Calculated properties

formula, system, theory, remark, "unrelaxed binding energy of HfF (cost of removal as a neutral unit, all atoms fixed) [eV]"
"(-111) surface of monoclinic HfO2, originally clean, then F-substituted (O replaced by 2 F, 0.8 per nm²)", "recoil ejection of HfF from the surface, kick along the outward normal to the group HfF as a whole with ligands that it shared with its neighbours, which has 6 Hf-O and 2 F-Hf bonds to the surface and whose Hf lies 1.59 Å below the highest atom, 1.31 nm² cell at 0 K", PBEsol on r2SCAN geometries, not checked against measurements, 19.72